Computed values

unimolecular decomposition of the free BiCl cation to Cl + Bi⁺ | ωB97M-V//ωB97X-D3(BJ) (remark: not checked against measurements; an atom's spin-orbit lowering may be too small) | reaction energy for dissociation at 0 K: 2.17 eV
gas-phase dissociation Ru(C2Me2)(CO)4⁺ → Ru(CO)4⁺ + MeC≡CMe, C2Me2: 2-butyne | ωB97M-V//ωB97X-D3(BJ) (remark: not checked against measurements; far from the other functionals) | reaction energy for dissociation at 0 K: 1.24 eV
gas-phase dissociation ReMe⁻ → Re + CH3⁻ | ωB97M-V//ωB97X-D3(BJ) (remark: not checked against measurements) | reaction energy for dissociation at 0 K: 2.51 eV
gas-phase dissociation of the weakly bound complex CHF2CF2CH2F⁻ into CHF2CFCH2F and F⁻, parent molecule: 1,1,2,2,3-pentafluoropropane | ωB97M-V//ωB97X-D3(BJ) (remark: not checked against measurements; the ion is at best metastable) | reaction energy for dissociation at 0 K: 1.69 eV
the gas-phase dissociation SH(OiPr)⁺ → S(OiPr)⁺ + H | ωB97M-V//ωB97X-D3(BJ) (remark: not checked against measurements; the ion is at best metastable) | reaction energy for dissociation at 0 K: 3.16 eV
gas-phase dissociation Nb(vinyl)F4⁺ → NbF4 + C2H3⁺ | ωB97M-V//ωB97X-D3(BJ) (remark: not checked against measurements) | reaction energy for dissociation at 0 K: 1.38 eV
the gas-phase dissociation CuCl(CO)⁻ → CuCl⁻ + CO | ωB97M-V//ωB97X-D3(BJ) (remark: not checked against measurements) | reaction energy for dissociation at 0 K: 0.99 eV
gas-phase dissociation La(CF3)2⁻ (rearranged) → La(CF3)⁻ (rearranged) + CF3 | ωB97M-V//ωB97X-D3(BJ) (remark: not checked against measurements; far from the other functionals) | reaction energy for dissociation at 0 K: 3.93 eV
the gas-phase dissociation Si(O)HBr⁺ → Si(O)H⁺ (rearranged) + Br | ωB97M-V//ωB97X-D3(BJ) (remark: not checked against measurements; the ion is at best metastable) | reaction energy for dissociation at 0 K: -0.74 eV
the gas-phase dissociation Si(NCO)⁺ → Si + NCO⁺ | ωB97M-V//ωB97X-D3(BJ) (remark: not checked against measurements) | reaction energy for dissociation at 0 K: 9.66 eV
the gas-phase dissociation Cp⁻ → C5H4 (SMILES [C]1C=CC=C1) + H⁻, parent molecule: cyclopentadienyl radical | ωB97M-V//ωB97X-D3(BJ) (remark: not checked against measurements) | reaction energy for dissociation at 0 K: 5.86 eV
the gas-phase dissociation P(OEt)⁺ → P⁺ + OEt | ωB97M-V//ωB97X-D3(BJ) (remark: not checked against measurements; a structure keeps a stray imaginary mode) | reaction energy for dissociation at 0 K: 5.96 eV
the gas-phase dissociation CH3CHFCH3⁺ → CH3CFCH3⁺ + H, parent molecule: 2-fluoropropane | ωB97M-V//ωB97X-D3(BJ) (remark: not checked against measurements) | reaction energy for dissociation at 0 K: 0.32 eV
gas-phase dissociation Ti(MeCp)I3⁻ → TiI3⁻ + MeCp | ωB97M-V//ωB97X-D3(BJ) (remark: not checked against measurements; far from the other functionals) | reaction energy for dissociation at 0 K: 3.22 eV
gas-phase Cl-loss channel [SnCl(NH2)3]⁺ → [Sn(NH2)3]⁺ + Cl | ωB97M-V//ωB97X-D3(BJ) (remark: not checked against measurements; a structure keeps a stray imaginary mode) | reaction energy for dissociation at 0 K: 1.64 eV
unimolecular decomposition of the free ZrO cation to O + Zr⁺ | ωB97M-V//ωB97X-D3(BJ) (remark: not checked against measurements; an atom's spin-orbit lowering may be too small) | reaction energy for dissociation at 0 K: 7.48 eV
gas-phase fragmentation of SnF(NH2)3⁺ to F⁺ and neutral Sn(NH2)3 | ωB97M-V//ωB97X-D3(BJ) (remark: not checked against measurements) | reaction energy for dissociation at 0 K: 13.47 eV
loss of neutral NH3 from gas-phase In(NH3)⁺ to give In⁺ | ωB97M-V//ωB97X-D3(BJ) (remark: not checked against measurements) | reaction energy for dissociation at 0 K: 1.09 eV
[As(NH2)]⁻ → NH2 + As⁻ (gas phase) | ωB97M-V//ωB97X-D3(BJ) (remark: not checked against measurements) | reaction energy for dissociation at 0 K: 2.56 eV
the gas-phase dissociation ScMe2(OH)⁻ → ScMe(OH) + CH3⁻ | ωB97M-V//ωB97X-D3(BJ) (remark: not checked against measurements) | reaction energy for dissociation at 0 K: 3.31 eV
gas-phase dissociation Rh(Me-amd)(C2H4)⁻ → Rh(C2H4) + Me-amd⁻, Me-amd: N,N'-dimethylacetamidinato | ωB97M-V//ωB97X-D3(BJ) (remark: not checked against measurements) | reaction energy for dissociation at 0 K: 2.13 eV
the gas-phase dissociation GaH(NMe3)⁺ → GaH⁺ + NMe3 | ωB97M-V//ωB97X-D3(BJ) (remark: not checked against measurements) | reaction energy for dissociation at 0 K: 2.31 eV
gas-phase dissociation SiH2(OEt)⁻ → SiH(OEt) + H⁻ | ωB97M-V//ωB97X-D3(BJ) (remark: not checked against measurements) | reaction energy for dissociation at 0 K: 2.80 eV
gas-phase dissociation MoCp(OH)⁺ → Mo(OH)⁺ + Cp | ωB97M-V//ωB97X-D3(BJ) (remark: not checked against measurements) | reaction energy for dissociation at 0 K: 5.31 eV